Within r²SCAN, the (21-30) surface of 6H-ZnS (P63mc) (ending in ZnS over ZnS) is found to have a displacement of surface sulfur atoms away from the middle of the slab of 0.19 Å.
the (0001) Mg2B surface (R3m) (outermost layer Mg, subsurface Mg, Mg and 2 B) was studied in r²SCAN, where its work function Φ equals 3.92 eV.
The (001) surface of Sr3Si4P6 (P21/m) (ending in 2 P over Sr, from the bulk band edges) was studied in HSE06, where its electron affinity equals 3.71 eV.
the (1 0 0) NbFeAs surface (Pnma) (outermost layer Nb, subsurface Fe) was studied in r²SCAN, where its directionally averaged tensile surface stress equals 0.9 N/m.
Within r²SCAN, the (0 1 0) ordered Hf0.5Zr0.5O2 surface (P2_1/c) (outermost layer 2 O, subsurface HfZr) is found to have a displacement of surface oxygen atoms away from the middle of the slab of 0.03 Å.
the (0 0 1) double perovskite Sr2MgReO6 surface (outermost layer a half layer of Sr2O2, subsurface MgReO4) was studied in r²SCAN, where its displacement of surface oxygen atoms away from the middle of the slab equals 0.02 Å and its displacement of surface strontium atoms away from the middle of the slab equals -0.38 Å.
Within r²SCAN, the (110) surface of SbP2O6 (Cmcm) (ending in SbO over O) is found to have a directionally averaged tensile surface stress of 1.6 N/m.
Within r²SCAN, the (0 1 1) Y3Pd3InAl2 surface (Amm2) (outermost layer In, subsurface Pd) is found to have a work function Φ of 4.14 eV.
A dilute Cr impurity in TaMoN (P4/nmm) was studied in r²SCAN (remark: it replaces Ta; with a chemical potential of -1.63 eV for the replaced atom), where its solution enthalpy referenced to the pure solute element equals 0.14 eV.
The (11-20) surface of In7Se10 (R32) (ending in Se over 2 Se, from the bulk band edges) was studied in r²SCAN+rVV10, where its electron affinity equals 4.49 eV.
S on As's site in ZnAs2 (P43212) (site 8b at 0.0 0.98 0.87) was studied in HSE06, where its trap level E_t − E_v (+/0) equals 1.23 eV, its trap depth E_c − E_t (+/0) equals 0.50 eV, its trap level E_t − E_v (0/−) equals 1.51 eV and its trap depth E_c − E_t (0/−) equals 0.22 eV.
Within r²SCAN, the (0 0 1) Mg4Al surface (Immm) (outermost layer Mg, subsurface Mg and Al) is found to have a work function Φ of 3.55 eV.